DFT results

A Ga atom (bonded to 4 O; 3.75 Å from the defect) at interstitial H (charge -1; as H on metal; nearest metals Zn at 1.7 Å, In at 2.0 Å, Zn at 2.4 Å, Zn at 3.1 Å and Ga at 3.3 Å) in amorphous InGaZnO_x (In/Ga/Zn molar ratio 1/1/4) was studied in r²SCAN (remark: not checked against measurements; a learned potential made the glass; usually not the lowest form at this charge; without the cell's charged background, about 0.2 eV higher per unit of positive charge; with the core hole its sign may differ), where its initial-state gallium 1s core-electron binding energy minus its mean value in the film without defects equals -0.13 eV and its initial-state contribution to the Ga 1s binding energy shift, referenced to the same atom with no defect present equals 0.21 eV.
Within r²SCAN, the coherent (111) twin boundary in silicon carbide in F-43m, no. 216 (rotational twin, under 2% in-plane biaxial compression) (remark: not checked against measurements) is found to have a planar fault energy of -13.7 mJ/m².
Within scalar-relativistic LDA, an isolated neutral Co–Ir atom pair (lowest-energy state found, zero impact parameter, as a function of c.m. collision energy) (remark: not checked against measurements) is found to have a distance of closest approach r_0 at E = 300 eV of 0.853 Å, a distance of closest approach r_0 at E = 1000 eV of 0.647 Å and a distance of closest approach r_0 at E = 3000 eV of 0.4727 Å.
anatase TiO2 (100) (bulk I41/amd, free-standing slab, 8 cation layers) (2×1 lateral supercell (A = 72 Å²), top and bottom surfaces each carrying 4 HF) was studied in one-shot HSE06 on r2SCAN+rVV10 orbitals and geometries (remark: not checked against measurements; sensitive to the arrangement of H; the k-mesh can miss a band edge), where its mean ionization potential (IP) of the top and bottom surfaces equals 8.73 eV.
Within optB88-vdW//rev-vdW-DF2, the reaction Mo(C6H6)2* → Mo(cyclo[CCHCHCHCHCH])(C6H6)* + H* on Mo(110) (remark: this method puts whole depositions too far uphill) is found to have a Δ_rE for separately adsorbed species of -3.44 eV.
Within scalar-relativistic MP2, an isolated neutral Mn–W atom pair (lowest state found, referenced to the free atoms) (remark: not checked against measurements; lacks spin-orbit coupling, which matters here) is found to have an interaction potential at an internuclear distance of 1 Å of 116.9 eV, an interaction potential at an internuclear distance of 1.1 Å of 64.42 eV and an interaction potential at an internuclear distance of 2 Å of 0.550 eV.
Within rev-vdW-DF2, the reaction MoO2Br2* → MoOBr2* + O* on Si-terminated tetragonal MoSi2(112) (remark: this method missed its lab check) is found to have a forward activation barrier from the adsorbed reactant of 0.28 eV and an E_a,app (from the gas-phase reactant) of -2.76 eV.
The reaction Ge2H6(g) → Ge2H5* + H* (dissociative adsorption) at two neighbouring rebonded atoms at a step's foot (bare Si and bare Si) on rebonded SB steps on clean Si(001)-(2×1) (cell cross-section 4.73 nm² parallel to the surface) was studied in RPBE//r2SCAN+rVV10 (remark: r2SCAN+rVV10 missed its lab check on barriers; the steps were kept buckled, though a level form with spins is lower in some methods), where its E_TS relative to separated reactants equals 0.26 eV.
an isolated neutral P–Ca atom pair (lowest state found, referenced to the free atoms) was studied in scalar-relativistic Hartree-Fock (remark: not checked against measurements), where its interaction potential at an internuclear distance of 0.15 Å equals 10556.0 eV, its interaction potential at an internuclear distance of 0.2 Å equals 6055.4 eV, its interaction potential at an internuclear distance of 0.25 Å equals 3840.8 eV, its interaction potential at an internuclear distance of 0.3 Å equals 2651.4 eV, its interaction potential at an internuclear distance of 0.35 Å equals 1852.5 eV and its interaction potential at an internuclear distance of 0.4 Å equals 1309.0 eV.
Within r²SCAN, a self-supporting film (orientation (111), thickness 1.24 nm) of nickel disilicide in Fm-3m, no. 225 (12 atomic planes, both surfaces ending in Si 0.78 Å above the adjacent Ni plane as cut, ordered O overlayer adsorbed on the upper surface at a coverage of 8 atoms nm⁻²) is found to have a density of states at the Fermi energy per conductor atom of 0.285 states/(eV atom).
Within GGA-PBEsol, antisite disorder in RhAl in Pm-3m (long-range order parameter 0.51, where 1 is ordered and 0 random) (remark: the lattice partly rebuilt itself on relaxing; a cell changed shape, which a film might not allow; not fully relaxed) is found to have a density of 7.78 g/cm^3 and a volume change relative to the perfect crystal with the same number of lattice sites (uncertainty at least 0.5 percentage points) of 5.7 %.
Within r2SCAN-D4//ωB97X-D3(BJ), the gas-phase dissociative ionization e⁻ + TaF5(thf) → TaF4(thf) + F⁺ + 2 e⁻ (thf: tetrahydrofuran) (remark: not checked against measurements) is found to have a 0 K thermochemical threshold energy of 23.98 eV.
wz-GaN:Sr,Zr with 12.5% Sr and 12.5% Zr as percentages of all cation sites (zero stress, one Ga36Sr6Zr6N48 special quasirandom structure (SQS)) was studied in HSE (remark: this method missed its lab check), where its calculated band gap E_g (counting any defect levels) equals 2.0 eV.
Within r²SCAN, a Zn atom (bonded to 4 O; 2.88 Å from the defect) at interstitial H (charge -1; as a hydroxyl; nearest metals Zn at 2.3 Å, Ga at 2.4 Å, Zn at 2.9 Å, In at 2.9 Å and Ga at 3.0 Å) in amorphous InGaZnO_x (In/Ga/Zn molar ratio 1/2/1) (remark: such values missed their lab check; a learned potential made the glass; metals trap two of the electrons, and in HSE06 such forms are almost never as stable as charge +1; includes a lasting rearrangement of the glass) is found to have a ⁶⁷Zn quadrupole coupling C_Q (eQV_zz/h) of 25.2 MHz and an EFG asymmetry parameter η of 0.48.
3C-SiC (F-43m) with Te on 3.12% of the Si sites (1.5×10²¹ cm⁻³) (periodic array of neutral dopants, at the undoped r2SCAN lattice, site symmetry -43m, no spin-orbit coupling) was studied in HSE06 on r2SCAN geometries (remark: this method missed its lab check; another form is close in energy, and other methods may prefer it), where its Fermi level relative to the valence band maximum equals 3.004 eV, its m*_e,opt equals 0.408 m0 and its bare free-carrier plasmon energy equals 3.20 eV.
Within r2SCAN-D4//ωB97X-D3(BJ), dissociative ionization of gaseous Hf(OH)2 by electron impact to give Hf(OH) + OH⁺ + 2 e⁻ (remark: not checked against measurements) is found to have a 0 K thermochemical threshold energy of 18.35 eV.
Within GGA-PBEsol, Cu4 Mg1 Y1 in F-43m, no. 216 (remark: not checked against measurements) is found to have an areal ballistic conductance for transport normal to the (001) plane of 0.547 ×10¹⁵ S/m², an areal ballistic conductance for transport normal to the (110) plane of 0.601 ×10¹⁵ S/m², an areal ballistic conductance for transport normal to the (111) plane of 0.596 ×10¹⁵ S/m² and an orientation-averaged ballistic conductance per unit area of 0.585 ×10¹⁵ S/m².
Within r2SCAN+rVV10, PH3 on Ru(0001) precovered with 0.25 ML O in hcp sites, (2×2) cell (molecular adsorption, coverage 0.99 nm⁻²) (remark: at best metastable, as a reacted form is lower in r2SCAN+rVV10) is found to have a sum of the net atomic Bader charges over the adsorbate of 0.20 e and an adsorbate-induced work function change of -0.59 eV.
The etch step (*O)3Si(OCH3) + HCl(g) → (*O)3SiCl + CH3OH(g) (HCl replacing OCH3) on α-cristobalite SiO2(101) with 4.9 single silanols per nm² (1.63 nm² cell) was studied in HSE06-D3(BJ)//r2SCAN+rVV10 with a CCSD(T) cluster correction (remark: not checked against measurements), where its energy of adsorption before reaction (negative = favourable) equals -0.38 eV, its ΣE(isolated products) − ΣE(isolated reactants) equals 0.28 eV, its reaction energy before product desorption (relative to isolated reactants) equals 0.00 eV and its desorption energy of the gas-phase product equals 0.28 eV.
Within RPBE, NO over W(110) half covered by a (2×1) O adlayer in threefold hollows (molecular adsorption, coverage 0.88 nm⁻²) is found to have a shortest bond length between an N atom of the adsorbate and an W atom of the surface of 2.02 Å.
the reaction CH3CH(CH3)CH3* → CH3C(CH3)CH3* + H* on Ru/Si-terminated CsCl-type RuSi(110) was studied in r2SCAN+rVV10//rev-vdW-DF2 (remark: not checked against measurements), where its Δ_rE for separately adsorbed species equals 0.72 eV.
Within r2SCAN+rVV10, the reaction Si-CH3 + NH3 → Si-NH2 + CH4 of one molecule with one Si-CH3 bond in Si40C44H60 model of a-SiC:H at 42 at% H (at one 1.89 Å bond picked as typical, with the attacked Si bonded to 4 C, and the leaving C to 3 H and 1 Si at angles of 104°, 109° and 122° to the bond, in the product) (remark: the glass is a bond-switching model) is found to have a Si···N separation of the attacked centre and the guest molecule's N of 1.73 Å.
Within HSE06 on r2SCAN geometries, an O atom (bonded to 1 In and 2 Ga at 1.85 to 2.12 Å) in amorphous In-Ga-Zn oxide (In:Ga:Zn = 2:2:1) (defect-free, quenched sample 8) (remark: such values missed their lab check; a learned potential made the glass) is found to have a ¹⁷O quadrupolar coupling constant C_Q of 6.54 MHz.
Within DD-PBE0, an O vacancy in amorphous In-Ga-Zn oxide (In:Ga:Zn = 4:1:1) (174-atom sample no. 7, Fermi level at the conduction band minimum, against ½O2) (remark: a learned potential made the glass; not checked against measurements) is found to have a formation energy at the most stable site in charge state +2 of 2.39 eV.